First-principles data

Compound	System	Theory	Remark	Result
m-HfO2	vacancy on the Hf sublattice complexed with a F-for-O substitution (V_Hf–F_O), charge -3, on the O site with 3 Hf at 2.04 to 2.14 Å, atom: F with 2 Hf at 2.06 to 2.16 Å and 2 O at 2.49 to 2.67 Å, part of the defect	r2SCAN meta-GGA	-	QTAIM atomic charge of F in the ground state -0.75 e
(2×2) phase of fcc-site O on Ir(111) at 1/4 ML coverage	F atom (in CF; bonded to C) of reacted CF2 (split into CF (on Ir and O) and F (on Ir)), at a coverage of 0.98/nm²	r²SCAN on r²SCAN+rVV10 geometries	other products may be lower	Q_Bader of F (ground state) -0.65 e; final-state Bader charge of F, including the core-hole charge 0.03 e; increase in the adsorbate's Bader electron population with the core hole (an overestimate of the charge transfer) 0.66
amorphous SiO2 with 2.1 OSiMe3 and 2.1 OH per nm²	F atom (in F5Mo; bonded to Mo; one of 5 alike) of reacted MoF6 (split into CH3F5Mo (with CH3 from the slab, with no bond to the surface) and F (on Si)), at a coverage of 0.69/nm²	r²SCAN on r²SCAN+rVV10 geometries	one small patch, and a learned potential made the glass; the surface is metastable, as it has a lower form; other products may be lower	Q_Bader of F (ground state) -0.55 e; full span of initial-state F 1s XPS shifts within the set of like atoms (highest − lowest) 0.17 eV
bare (0001) surface of α-Al2O3	F atom (bonded to Si, and to Al of the surface; F-Si 1.74 Å, F-surface Al 1.84 Å) of intact adsorbed SiF4, at a coverage of 0.73/nm²	r²SCAN on r²SCAN+rVV10 geometries	partly dissociated, with a bond stretched by over 18%; a bond of the surface opens	Q_Bader of F (ground state) -0.87 e; final-state Bader charge of F, including the core-hole charge -0.06 e; increase in the adsorbate's Bader electron population with the core hole (an overestimate of the charge transfer) 0.15